DFT results

r2SCAN meta-GGA gives a substitutional Bi impurity at the Mn site (Bi_Mn) in MnS (I-4m2) (1 out of 16) a substitution energy of 3.44 eV.